Crystal	Symmetry	Method	Result
ReKO<sub>4</sub>	I4<sub>1</sub>/a, No. 88	r2SCAN meta-GGA	shear modulus 14 GPa; Young's modulus 35 GPa
Ag2BeSiS4 (100)	No. 82	r2SCAN meta-GGA	surface energy 0.61 J/m²